Simulation summary

Compound & Symmetry & System & Functional & Remark & Result \\
\hline
indium gallium zinc oxide & P2/m & complex of a tin dopant on a gallium site and the fluorine interstitial, Ga and Zn ordered in rows, charge +1, spin 1/2, about Cs symmetry, nucleus: Sn with 5 O at 2.01 to 2.11 Å and 1 F at 2.07 Å, part of the defect, 4.28 Å from the atom with the most spin & DD-PBE0 on HSE06 geometries & the isotropic part lacks core polarization & isotropic ¹¹⁹Sn hyperfine coupling constant A$_{iso}$ 21.2 MHz; axial hyperfine parameter b(¹¹⁹Sn) in A∥ = a + 2b -0.86 MHz \\
H/Ir(111) with 3.9 H atoms nm⁻² adsorbed on the originally clean surface & - & 0.76 nm² surface cell & RPBE//r²SCAN+rVV10 & r2SCAN+rVV10 missed its lab check on level shifts & electron work function 5.29 eV; work-function difference, modified minus unmodified surface -0.06 eV \\
SiO$_{2}$ etching in water (cluster Si(OH)$_{2}$F-OSi(OH)$_{3}$, Si-O bond broken by 2 HF) & - & microsolvated by 3 additional H2O, c(preassociated etchant) = 1 mol/L, associative path & ωB97M-V/SMD//B3LYP-D4 & this method missed its lab check; the change with temperature is unreliable & overall free-energy barrier ΔG‡ (80 °C, largest climb from the reactants or any earlier minimum) 55.3 kJ mol⁻¹; log10 of the per-bond transition state theory rate in s⁻¹ at 80 °C with 1 M preformed etchant complex 4.7 \\
gaseous CH2FI⁻ & - & doublet, in loosely held pieces, anion of: fluoroiodomethane & ωB97X-D3(BJ) & - & zero point energy (ZPE) 0.686 eV; ω$_{min}$ (harmonic) 44 cm⁻¹; largest harmonic wavenumber 3327 cm⁻¹ \\
monoclinic ZrO2 & P21/c & Cr on Zr's site, net spin 0 μB at charge +2 and 1 μB at charge +1 & r2SCAN & the same atoms are lower as another defect; the spin is unsure; the host itself traps this carrier about as well; this method missed its lab check & trap level E$_{t}$ − E$_{v}$ (2+/+) 0.28 eV; trap depth E$_{c}$ − E$_{t}$ (2+/+) 3.87 eV \\
Ta$_{2}$O$_{5}$ in the amorphous state & - & one Ar atom, lowest-energy solute site in one amorphous cell, centred 2.35 Å from the nearest atom of the solute-free host, minimum solute–host separation r(Ar–O) = 2.63 Å & r²SCAN+rVV10 & not checked against measurements; a learned potential made the glass & solution energy E$_{sol}$ (gas-phase reference, negative = bound) 0.64 eV; ZPE term in the dissolution energy 0.03 eV \\
one B solute atom at a substitutional site 1.9 Å under the FM Co(0001) surface & - & - & rev-vdW-DF2 & this method missed its lab check on pure metals & incorporation energy of B in place of Co (B supplied by gaseous BH$_{3}$ minus 3/2 H$_{2}$, removed atom added to the ferromagnetic Co crystal) -0.09 eV; segregation energy E$_{seg}$ with respect to the same type of site at a depth of 4.0 Å (negative if this site is favoured) 0.06 eV \\
the reaction Mo(C2H5)Cp2Cl* → MoCp2Cl* + C2H5* on Mo(110) & - & - & optB88-vdW//rev-vdW-DF2 & this method puts whole depositions too far uphill & Δ$_{r}$E for separately adsorbed species -0.52 eV \\